Task: estimate the PBE result for Cs4PbCl6 (space group R-3c) (-2.4% biaxial strain in the (11-20) plane).
Answer: unit cell dimension a 13.30 Å, c 16.41 Å, crystal density 3.684 g cm⁻³, mean nearest-neighbor separation 3.134 Å, distance from lead to the closest atom in its first coordination shell 2.909 Å and largest Pb–ligand distance in the first coordination shell 2.930 Å
When unstrained Cs4PbCl6 (R-3c) is measured, a = 13.182, c = 16.641 Å.

Q: What does SevenNet-0 (machine-learned potential) give for trigonal HfZrTiN3 (space group P3m1) (ε_biax = +1.5% in the (0001) plane)?
A: The E(ε) − E(0) is 5.063 meV per atom and the mean in-plane stress (negative in compression) is 4.821 GPa.

Task: estimate the PBEsol result for vacancy-ordered double perovskite cesium hexachloroplatinate ((001)-plane biaxial strain: +1.5%, cell clamped out of plane).
Answer: low-frequency dielectric constant 6

Task: estimate the PBEsol result for trigonal CoNiAl (space group P3m1) (ε_biax = -0.75% in the (10-10) plane).
Answer: cell volume per atom 11 Å³ per atom